Computed values

BEEF-vdW run on Ca4CoCuAg2N2 (I4/mmm), on the lattice of Sr4CoCuAg2N2 finished: density of states within about 0.2 eV of the Fermi level = 0.495 states/eV per atom, spin polarisation near the Fermi level = -25.02 %, largest spin moment on one atom = 1.487 μB
PBEsol run on Mg3N2 (P63/mmc) (remark: without LO-TO splitting) finished: top optical phonon = 664 cm⁻¹
PBEsol run on TaHfSi (#69) finished: volume = 17 Å³ per atom
HSE06 run on ordered Hf0.5Ti0.5Se1.25S0.75 (#1) (remark: doubtful: it includes the strain energy of another functional's geometry) finished: energy of formation = -1.5 eV per atom
PET-MAD-S 1.6 (machine-learned potential) run on B7P2As3Sb2 (#160) finished: shear modulus (Hill average) = 111.6 GPa, Young's modulus (Hill average) = 261.7 GPa, elastic constant C11 = 292.3 GPa, elastic constant C12 = 61.17 GPa, elastic constant C13 = 40.51 GPa, elastic constant C33 = 329.5 GPa
PBEsol run on BaMgPd2Cd2 (#164) (remark: without LO-TO splitting) finished: top optical phonon = 198 cm⁻¹
rSCAN run on TaAgAl2 (#123) finished: volume = 16 Å³ per atom
LDA run on vanadium diphosphide (#12), +1.6% strain applied along the [001] axis finished: density of states within about 0.2 eV of the Fermi level = 0.194 states/eV per atom, energy relative to the unstrained cell = 3.721 meV/atom, uniaxial stress, positive in tension = 5.218 GPa
HSE06 run on CaZn2SSe2 (#119) finished: calculated smallest direct gap = 2.813 eV
WC run on Zn6TiO8 (#225), -0.75% strain applied along the [111] axis finished: calculated band gap = 1.6 eV
HSE06 run on BaCoCuP2 (#119) (remark: without LO-TO splitting) finished: top optical phonon = 351 cm⁻¹
r2SCAN run on AgB (#139) finished: density = 6.899 g/cm³, mean distance to the nearest neighbour = 1.933 Å, lattice constant a = 4.221 Å, lattice constant c = 6.414 Å, mean distance from the Ag site to its 4 nearest neighbours = 2.256 Å
r2SCAN run on GaAl5As6 (C222) finished: lowest optical phonon at the zone centre (negative if imaginary) = 89.59 cm⁻¹, mean lattice thermal conductivity at 300 K = 47.38 W/(m K), mean lattice thermal conductivity at 300 K with a single isotope of each element = 47.91 W/(m K)
r2SCAN run on KBeSb (#194) finished: lattice constant a = 4.222 Å, lattice constant c = 10.81 Å, density = 3.382 g/cm³, mean distance to the nearest neighbour = 2.838 Å
r2SCAN run on FeAl2Si (P63/mmc) finished: density = 4.364 g/cm³, mean distance to the nearest neighbour = 2.417 Å, lattice constant a = 3.975 Å, lattice constant c = 7.670 Å, mean distance from the Fe site to its 3 nearest neighbours = 2.295 Å
PBEsol run on MgIr3 (Imm2), -0.75% biaxial strain in the (001) plane (remark: without LO-TO splitting) finished: top optical phonon = 357 cm⁻¹